Si–Ge bond oxidation by peracetic acid in water (Si(OH)₃–GeH₃ cluster model of SiGe) (3 further explicit waters, etchant at 1 mol/L, multistep oxidation) was studied in ωB97M-V/SMD//B3LYP-D4 (remark: this method missed its lab check; in ωB97M-V/SMD it lies below a neighboring minimum, so is no barrier from that side), where its Gibbs energy ΔG of transition state 2 (transfer of hydrogen) relative to the infinitely separated reactants at 25 °C equals 58.1 kJ mol⁻¹.

single Pb atom on freestanding 1H-TaS₂ monolayer with an S divacancy formed by removing the top and bottom S atoms of one column was studied in r²SCAN+rVV10 on rev-vdW-DF2 geometries (remark: not checked against measurements; noisy, as this method makes the sheet falsely magnetic), where its penetration barrier through the sheet from the landing site equals 2.73 eV.

An In atom (bonded to 5 O; to 6 O without the defect; 2.49 Å from the defect) at an O vacancy (charge 0; the missing O was bonded to 2 In, 1 Ga and 1 Zn; nearest metals Ga at 1.7 Å, Zn at 1.7 Å, In at 2.5 Å, In at 3.0 Å and Ga at 3.5 Å) in amorphous In-Ga-Zn oxide (In:Ga:Zn = 5:1:3) was studied in LAK on r²SCAN geometries (remark: such values missed their lab check, which had only other elements; a learned potential made the glass), where its ¹¹⁵In quadrupolar coupling constant C_Q equals -151 MHz.

Al on Zr's site paired with one Zr vacancy in Zr3Al (space group Pm-3m) was studied in r2SCAN meta-GGA (remark: this method missed its lab check on diffusion in compounds), where its defect formation energy (effective), E_f^eff, for the on-stoichiometry crystal at 300 °C equals 2.87 eV.

Within HSE06 ΔSCF on r²SCAN geometries, a Ga atom (neighbours O at 1.92, 1.93, 2.01, 2.15 and 2.33 Å; H at 1.67 Å; nearest metal Ga at 2.83 Å; 1.67 Å from the defect) at an O vacancy holding one H (charge +1; as H on metal; the missing O was bonded to 1 In, 1 Ga and 2 Zn; nearest metals Ga at 1.9 Å, In at 2.2 Å, Zn at 2.3 Å, Zn at 2.5 Å and Zn at 3.6 Å) in a-InGaZnO₄ (cooling rate 270 K/ps) (remark: not checked against measurements; a learned potential made the glass; includes a lasting rearrangement of the glass; without the cell's charged background, about 0.2 eV higher per unit of positive charge) is found to have a ΔEB(Ga 2p) with respect to the pristine-film Ga average of -0.17 eV.

A Ga atom (neighbours O at 1.84, 1.86, 1.90, 2.06 and 2.23 Å; nearest metal Ga at 2.86 Å) in amorphous mixed oxide of indium, gallium and zinc in the atomic proportions 2:1:1 (defect-free, quenched sample 1) was studied in r²SCAN ΔSCF (remark: not checked against measurements; a learned potential made the glass), where its ΔEB(Ga 2p) with respect to the pristine-film Ga average equals 0.33 eV.

Within PBEsol ΔSCF on r²SCAN geometries, a pair made of a carbon dopant on an oxygen site and the copper interstitial in alpha-quartz O₂Si (charge -1, atom: O with 1 Si at 1.57 Å and 1 Cu at 1.79 Å, 1.8 Å from the defect) (remark: such values missed their lab check) is found to have an O 1s core-level shift relative to the perfect crystal of -2.85 eV.

the Zr adatom on Si/Zr-terminated CrB-type ZrSi(111) (ideal cut, lowest-energy termination) was studied in r²SCAN + transition-state theory with r²SCAN vibrations (remark: this method missed its lab check on pure metals' adatoms; uses lower magnetic states in which it wasn't relaxed; the path runs obliquely to this direction), where its log₁₀(D⊥ / cm² s⁻¹) of the defect at 300 °C, perpendicular to [11̄0] equals -7.8, its log10 of the surface-layer thickness–diffusivity product for mass transport (δD, cm^3 s^-1), 100 °C, across [11̄0], at exact stoichiometry equals -56.3, its log10 of the surface-layer thickness–diffusivity product for mass transport (δD, cm^3 s^-1), 300 °C, across [11̄0], at exact stoichiometry equals -39.7 and its log10 of the surface-layer thickness–diffusivity product for mass transport (δD, cm^3 s^-1), 400 °C, across [11̄0], at exact stoichiometry equals -35.1.

Al substituting for Hf paired with an O vacancy at the 180° domain wall on (100) in polar orthorhombic (Pca2₁) Hf₀.₅Zr₀.₅O₂ (with the tetragonal pattern reversed and the polar layers in register, cations ordered in planes that alternate along c, charge +1, defect at (0, 0, 0) and (-0.25, -0.25, -0.25) of the non-polar parent's cell, 3-fold O site, one defect per 51 Å² of wall) was studied in PBEsol on r²SCAN+rVV10 geometries (remark: not checked against measurements; the defect changes its form as the wall passes; the defect's form is only metastable; uncorrected for its images' field, which can attract the wall), where its absolute value of the defect energy difference between the two domains equals 0.107 eV.

Within RPBE//rev-vdW-DF2, the decomposition of SiIN(CH₃)₂* into N(CH₃)₂* + SiI* on the Si-terminated (021) facet of TiSi₂ in the C49 structure (cell axes a < c < b) is found to have a forward barrier Ea,fwd, referenced to the adsorbed reactant of 0.21 eV.

e + HfF(OH)₂ → F + Hf(OH)₂+ + 2e (dissociative ionization, gas phase) was studied in CCSD(T)//ωB97X-D3(BJ) (remark: not checked against measurements), where its thermochemical threshold at 0 K equals 13.29 eV.

The reaction AsH3(g) → AsH2* + H* (dissociative adsorption) at the two atoms of one dimer (bare Ge and bare Ge) on Ge(001)-(2×1):Cl surface, apart from the reacting sites (2.56 nm² cell) was studied in r²SCAN+rVV10, where its ΔE_ZPE of the intrinsic activation barrier (adsorbed state → TS) equals -0.10 eV, its ZPE(TS) − ZPE(separated reactants) equals -0.02 eV, its ZPE correction to the adsorption energy of the unreacted adsorbed state equals 0.08 eV and its difference in zero-point energy between the product and the separated reactants (product minus reactants) equals 0.05 eV.

Within CCSD(T)//ωB97X-D3(BJ), the gas-phase ion-pair formation e⁻ + Ta(O)Me2 → TaMe2⁺ + O⁻ + e⁻ (remark: not checked against measurements) is found to have a thermochemical threshold at 0 K of 13.63 eV.

Mo((CH3)3CN) adsorbed on Mo(110) precovered with 10.7 O per nm² (1.12 nm² cell) was studied in rev-vdW-DF2 (remark: this method missed its lab check on clean surfaces; the layer rearranges into a higher form than its reference, and a lower one may exist; a bond is so stretched that an adsorbate may be little more than its pieces; a ligand is bound by another atom than usual; the layer has a lower arrangement that the search missed), where its adsorption energy penalty vs. the clean surface (positive = weaker binding) equals 1.11 eV.

Within HSE06 (relaxed in HSE06), F on O's site in amorphous In-Ga-Zn oxide (In:Ga:Zn = 2:2:1) (at an O site originally bonded to Ga at 1.83 Å, Zn at 1.99 Å, In at 2.18 Å, Fermi level at the conduction band minimum, against ½F2 and ½O2) (remark: a learned potential made the glass; not checked against measurements; one site in one model) is found to have a defect formation energy, q = +1 of -1.30 eV and a defect formation energy, q = -1 of 0.57 eV.

the La + NH₂ dissociation channel of the isolated La(NH₂) molecule was studied in B2GP-PLYP-D3(BJ)//ωB97X-D3(BJ) (remark: not checked against measurements; spin-contaminated; an atom's spin-orbit lowering may be too small), where its bond dissociation energy (BDE) at 0 K equals 4.09 eV.

The reaction Al(acac)* + F* + Sn(acac)2(g) → Al(acac)2* + SnF(acac)(g) at a top Al atom (originally bonded to 3 O and 3 F) on fluorinated α-Al₂O₃(0001) with 15.3 F/nm² (1.37 nm² cell) was studied in ωB97M-V//r²SCAN+rVV10 (remark: not checked against measurements; a state may be metastable), where its reaction energy of the ligand uptake step equals -0.10 eV.

the gas-phase reaction RuCpI(CO)2 → RuI(CO)2 + Cp was studied in a collision-limit estimate on ωB97M(2)//PBE0-D3(BJ) (remark: not checked against measurements; far from the other functionals), where its log10 k∞ (s⁻¹), upper bound, 200 °C equals -25.1, its log10 k∞ (s⁻¹), upper bound, 300 °C equals -17.0 and its log10 k∞ (s⁻¹), upper bound, 400 °C equals -11.3.

C15 Au₂Na (r2SCAN structure) was studied in DFT (PBEsol), where its ρ₀λ product (constant mean free path approximation) equals 15.5 ×10⁻¹⁶ Ω m².

A pair made of the fluorine interstitial and the hydrogen interstitial in wurtzite GaN (space group P6₃mc, hexagonal) (charge +1, spin 1/2, about C1 symmetry, nucleus: Ga with 4 N at 1.93 to 1.96 Å, 4.32 Å from the atom with the most spin) was studied in PBEsol on HSE06 geometries (remark: a lower, rearranged state exists; the isotropic part lacks core polarization), where its isotropic hyperfine parameter a(⁶⁹Ga) equals 21.6 MHz and its anisotropic part (A∥ − a_iso)/2 of the ⁶⁹Ga hyperfine interaction equals 6.18 MHz.

polar Pca2₁ ZrO₂ with cation-site fractions of 12.5% Gd and 12.5% Ta (stress-free, one quasi-random Zr24Gd4Ta4O64 cell) was studied in HSE06 hybrid DFT, where its tr(ε^S)/3 (static, relative) equals 28.1, its static dielectric constant for E ∥ a (long axis), clamped cell equals 22.1, its static dielectric constant along b at fixed strain equals 30.0 and its static dielectric constant along the polar c axis at fixed strain equals 32.0.

the elementary step CH₂CO* + * → CH₂* + CO* on Ir(111) was studied in rev-vdW-DF2 (remark: this method missed its lab check), where its forward barrier Ea,fwd, referenced to the adsorbed reactant equals 0.50 eV and its transition-state energy relative to the gas-phase reactant equals -1.35 eV.

the loss of I⁻ from SiHFClI on gas-phase electron attachment to leave neutral SiHFCl was studied in CCSD(T)//ωB97X-D3(BJ) (remark: not checked against measurements), where its thermochemical threshold at 0 K equals 0.28 eV.

the gas-phase dissociative ionization e⁻ + ZnMe(NHtBu) → Zn(NHtBu) + CH3⁺ + 2 e⁻ was studied in PBE0-D3(BJ)//ωB97X-D3(BJ) (remark: not checked against measurements), where its thermochemical threshold at 0 K equals 13.14 eV.